Relaxed structures from a DFT study of N on O's site next to Si on Ge's site in GeO2 (P42/mnm)

They can include metastable forms, forms that only their symmetry keeps from distorting, and reference structures, such as a clean host or a free molecule. Many lattices were held, and may come from another functional. Learned potentials proposed many of the starting structures, and made any amorphous part.

A supercell with the defect (47 Ge, 1 N, 95 O and 1 Si atoms, net moment 1 μB), relaxed in HSE06:
144
Lattice="0 8.8233 8.6103 8.8233 0 -8.6103 0 8.8233 -8.6103" pbc="T T T"
O 7.467 7.467 -14.356
O 7.984 5.276 -12.926
Ge 6.618 6.618 -12.916
O 5.266 7.969 -12.914
O 7.972 9.675 -12.917
O 7.468 7.473 -11.48
Ge 4.409 8.82 -11.476
O 5.762 10.175 -11.477
O 7.472 11.885 -11.477
O 7.971 5.268 -10.05
Ge 6.617 6.616 -10.045
O 5.256 7.961 -10.038
O 3.547 9.663 -10.036
O 7.97 9.676 -10.044
Ge 6.617 11.029 -10.041
O 5.265 12.381 -10.046
O 7.984 14.1 -10.036
O 7.465 3.067 -8.612
Ge 4.4 4.423 -8.607
O 5.761 5.765 -8.608
O 7.473 7.469 -8.612
Ge 4.404 8.812 -8.602
O 1.357 10.18 -8.605
O 5.761 10.174 -8.61
O 7.473 11.886 -8.61
O 7.467 16.29 -8.605
O 3.051 7.436 -8.539
O 7.959 0.864 -7.176
Ge 6.618 2.205 -7.176
O 5.25 3.573 -7.176
O 3.522 5.302 -7.176
O 7.97 5.268 -7.175
Si 2.243 6.58 -7.176
Ge 6.621 6.617 -7.176
N 0.91 7.913 -7.176
O 5.279 7.975 -7.176
O 3.557 9.681 -7.176
O 7.971 9.675 -7.176
Ge 2.209 11.043 -7.176
Ge 6.617 11.029 -7.176
O 5.264 12.382 -7.176
O 7.965 14.09 -7.176
Ge 6.604 15.438 -7.176
O 1.388 5.772 -5.812
O 3.051 7.436 -5.812
O 5.757 1.358 -5.739
O 3.058 3.063 -5.743
O 7.466 3.066 -5.739
Ge 4.4 4.423 -5.743
O 5.761 5.765 -5.743
O 7.474 7.469 -5.739
Ge 0.005 8.819 -5.738
Ge 4.404 8.811 -5.749
O 1.357 10.18 -5.746
O 5.761 10.174 -5.741
O 3.061 11.887 -5.738
O 7.473 11.886 -5.741
Ge 4.412 13.236 -5.739
O 5.76 14.586 -5.739
O 3.556 0.853 -4.302
Ge 2.207 2.207 -4.306
Ge 6.615 2.208 -4.304
O 0.862 3.567 -4.313
O 5.261 3.562 -4.307
O 3.554 5.27 -4.31
O 7.971 5.267 -4.302
Ge 2.203 6.62 -4.337
Ge 6.617 6.616 -4.306
O 0.858 7.965 -4.294
O 5.257 7.961 -4.313
O 3.547 9.663 -4.315
O 7.97 9.676 -4.306
Ge 2.206 11.029 -4.305
Ge 6.617 11.029 -4.31
O 0.854 12.381 -4.304
O 5.265 12.382 -4.305
O 3.557 14.089 -4.301
Ge 2.207 15.44 -4.294
O 3.062 3.057 -2.87
Ge 0.004 4.414 -2.875
Ge 4.412 4.411 -2.872
O 1.355 5.762 -2.886
O 5.766 5.761 -2.869
O 3.061 7.468 -2.886
O 7.468 7.473 -2.871
Ge 0.002 8.822 -2.868
Ge 4.409 8.82 -2.875
O 1.35 10.179 -2.87
O 5.762 10.175 -2.874
O 3.062 11.88 -2.871
O 7.472 11.885 -2.874
Ge 0.004 13.237 -2.866
Ge 4.412 13.235 -2.869
O 1.355 14.585 -2.855
O 5.766 14.585 -2.871
O 3.061 16.291 -2.856
Ge 2.206 2.206 -1.435
O 0.854 3.558 -1.437
O 3.557 5.266 -1.439
Ge 2.207 6.616 -1.447
Ge 6.618 6.618 -1.435
O 0.856 7.968 -1.436
O 5.266 7.969 -1.437
O 3.556 9.676 -1.439
O 7.971 9.675 -1.435
Ge 2.207 11.03 -1.435
Ge 6.615 11.032 -1.437
O 0.862 12.39 -1.428
O 5.261 12.385 -1.433
O 3.554 14.093 -1.431
Ge 2.203 15.443 -1.404
O 0.859 16.788 -1.447
O 3.061 3.064 -0.002
Ge 0 4.415 -0.002
Ge 4.412 4.412 -0.002
O 1.353 5.763 -0.005
O 5.76 5.762 -0.002
O 3.06 7.47 -0.005
Ge 0.001 8.822 0
Ge 4.409 8.823 -0.003
O 1.354 10.173 -0.002
O 5.757 10.181 -0.002
O 3.058 11.886 0.002
Ge 0.012 13.243 0.008
Ge 0.005 17.642 -0.003
O 1.387 14.595 0.072
O 0.854 3.561 1.435
O 3.557 5.267 1.435
Ge 2.206 6.617 1.435
O 0.855 7.968 1.435
O 5.262 7.97 1.435
O 3.556 9.677 1.435
Ge 2.206 11.026 1.435
O 0.848 12.368 1.435
Ge 0 4.414 2.872
O 1.353 5.763 2.874
O 3.06 7.47 2.874
Ge 0.001 8.822 2.869
Ge 4.409 8.824 2.872
O 1.354 10.173 2.871
Ge 0.012 13.243 2.861
O 0.856 7.968 4.305
Ge 0.002 8.822 5.737
O 1.35 10.179 5.739
